First-principles data

According to r²SCAN, Mn₃Se₄ in P1̄, triclinic has a states at the Fermi level of 0.11 per eV per atom.

At the r²SCAN level, LaScNi₂Si₂ in P3̄m1, trigonal shows a states at the Fermi level of 0.41 per eV per atom.

At the r²SCAN level, La₄Ru₂Cu in Cm, monoclinic shows a states at the Fermi level of 0.66 per eV per atom.

At the r²SCAN level, Ni₉ZnSi₂ in P4/mmm, tetragonal shows a states at the Fermi level of 0.60 per eV per atom.

At the r2SCAN+rVV10 level, La₄CuTe₃ in Cmmm, orthorhombic shows a states at the Fermi level of 0.63 per eV per atom.

According to r²SCAN, TiRuRh6 in P4/mmm has a states at the Fermi level of 0.82 per eV per atom.

According to r²SCAN, Zr₃Cu₅Al₆ in Pmmn, orthorhombic has a states at the Fermi level of 0.54 per eV per atom.

At the r²SCAN level, TaPd8 in I4/mmm shows a states at the Fermi level of 0.62 per eV per atom.

At the r²SCAN level, TiCoRuZn in F4̄3m, cubic shows a states at the Fermi level of 0.90 per eV per atom.

At the r²SCAN level, AgZn₄Ga₂ in P1, triclinic shows a states at the Fermi level of 0.26 per eV per atom.

At the r²SCAN level, BaZn2GaAl in I4mm shows a states at the Fermi level of 0.43 per eV per atom.

According to r2SCAN+rVV10, AuSe₃ in Pnma, orthorhombic has a states at the Fermi level of 0.43 per eV per atom.

At the r²SCAN level, Ba₂RuNbO₆ in Fm3̄m, cubic shows a states at the Fermi level of 0.35 per eV per atom.

At the r²SCAN level, Sc3Co2IrSn3 in P-62m shows a states at the Fermi level of 0.44 per eV per atom.

At the r²SCAN level, Rh₄Pd₅Ge₄ in I4/m, tetragonal shows a states at the Fermi level of 0.59 per eV per atom.

According to r²SCAN, Ba₆Pd₂P in Pnnm, orthorhombic has a states at the Fermi level of 0.53 per eV per atom.